First-principles data

## Al3O4(OH) (Cc, #9)
HSE06 results
calculated band gap: 6.00 eV

## Ru3S5F2 (P21/c)
r2SCAN+rVV10 results
density: 5.68 g/cm³
energy above competing phases: 66 meV/atom
cohesive energy: 4.70 eV/atom
states at Fermi level: 0.25 per eV per atom

## BaFeTe3 (Cmcm)
r2SCAN results
largest atomic moment: 3.24 μB
magnetisation: 0.00 T
size of the spin polarisation at Fermi level: 0.00 %
lead of parallel spins over the best other order: -130 meV per magnetic atom

## La3CuO5 (P21/m, #11)
r2SCAN+rVV10 results
formation energy: -3.17 eV/atom

## BaWCu2 (P-3m1, #164)
PET-MAD, harmonic, on a structure that the potential relaxed and DFT didn't results
lowest optical phonon at Γ (negative if imaginary) by a learned potential: 3 cm⁻¹
highest phonon at Γ without the LO shift by a learned potential: 230 cm⁻¹
lowest phonon among the waves that double the cell (negative if imaginary) by a learned potential: 1 cm⁻¹
most imaginary phonon (negative, or 0 if there is none) by a learned potential: 0 cm⁻¹
top of the phonon spectrum by a learned potential: 233 cm⁻¹
mean phonon frequency by a learned potential: 117 cm⁻¹

## TiAg5Hg (P4mm)
r2SCAN results
volume: 17.7 Å³/atom

## Mo9Ge (P4/m, #83)
r2SCAN results
volume: 16.2 Å³/atom

## Zn2MnWS6 (Pc)
r2SCAN+rVV10 results
largest atomic moment: 2.86 μB
magnetisation: 0.00 T
lead of parallel spins over the best other order: -28 meV per magnetic atom

## MgSb2S4 (Fd-3m, #227)
r2SCAN results
bulk modulus: 62 GPa

## Li4SnTe4 (Aea2, #41)
HSE06 results
net magnetic moment: 0.00 μB/atom

## Sc2IrO5 (Cm)
HSE06 results
volume: 11.5 Å³/atom

## BaCaGe (P63/mmc, #194)
r2SCAN results
formation energy: -0.60 eV/atom

## La2Mn3Pd9P4Te3 (P-6, #174)
PBEsol results
net magnetic moment: 0.00 μB/atom

## YVO3 (P63mc)
r2SCAN+U results
gain of a spin spiral over the lowest collinear order: 0.0 meV per magnetic atom
twist of the spin spiral: 0 ° per nm
angle from collinear of the spiral's nearest spins that turn: 0.00 °

## Ni2Pd4CuAu (101) (P4/mmm, #123)
r2SCAN results
surface energy: 1.60 J/m2

## MoMn4OsZn2C (112) (Pmmm, #47)
r2SCAN results
work function: 4.76 eV